{"formula": "β-gallium monoselenide", "case": "substitutional rhodium impurity at the selenium site (Rh_Se), 1-in-16 replacement", "xc": "HSE06+D3(BJ)", "remark": "doubtful", "net spin magnetic moment per cell [Bohr magnetons]": 0.500, "maximum atom-resolved spin moment [Bohr magnetons]": 0.081}
{"formula": "CdHgV2O6", "sg": "P1", "xc": "rev-vdW-DF2", "Hill shear modulus [GPa]": 14.53, "E_VRH [GPa]": 39.75, "maximum phonon frequency at Γ (simulation cell) [cm^-1]": 967.7, "ν_H": 0.368, "speed of sound (longitudinal, polycrystalline) [km/s]": 3.539, "isotropic aggregate V_S [km/s]": 1.618}
{"formula": "lime (CaO)", "case": "substitutional cadmium impurity at the calcium site (Cd_Ca), 1-in-16 replacement", "xc": "HSE06 hybrid DFT", "remark": "doubtful: it includes the strain energy of another functional's geometry", "substitution energy [eV]": 3.82}
{"formula": "trigonal Ti2W", "sg": "P-3m1, No. 164", "case": "neutral vacancy on the titanium sublattice (V_Ti), 27 atoms per supercell", "xc": "HSE06 hybrid DFT", "density of electronic states g(E) within roughly 0.4 eV on either side of the Fermi level [states/eV per atom]": 0.946}